{"formula": "gaseous Mo(OMe)3⁻", "case": "triplet, anion of: trimethoxomolybdenum", "xc": "PBE0-D3(BJ)//ωB97X-D3(BJ)", "relative electronic energy of the quintet state (triplet = 0) [eV]": 0.06}